Compound	Space group	System	Functional	Result
rock-salt HfB	Fm-3m	-	PBEsol	volume 14 Å³/atom
La2TiNbO7	Ama2	-	MACE-MPA-0 (machine-learned potential)	lowest optical phonon at the zone centre (negative if imaginary) 61.87 cm⁻¹
Al1 Co2 Mo1	P4/mmm	in the TiCo2Al lattice	r2SCAN	density of states within about 0.2 eV of the Fermi level 0.476 states/eV per atom; mean Fermi velocity 2.957 10⁵ m/s; spin polarisation near the Fermi level 84.02 %; shear modulus (Hill average) 111.0 GPa; Young's modulus (Hill average) 288.8 GPa; elastic constant C11 433.5 GPa
TiNbMoSi6	P2	+0.75% biaxial strain in the (001) plane	MACE-MPA-0 (machine-learned potential)	volume 14 Å³/atom
Ge1 Sn1	Fmmm	[100]–[010] shear strain: +2.4%	r2SCAN	mean distance to the nearest neighbour 2.699 Å; shortest distance from Ge to its first shell of neighbours 2.578 Å; longest distance from Ge to its first shell of neighbours 2.820 Å
K1 O6 Sn2 Y1	P4/mmm	-	HSE06@PBE	computed band gap 3.2 eV
Nb1 O5 Ta1	Pm	ε_[001] = +1%, uniaxial	LDA	volume 13 Å³/atom
MoVAl	I4mm	-	PET-OMat-S (machine-learned potential)	lowest optical phonon at the zone centre (negative if imaginary) 191.5 cm⁻¹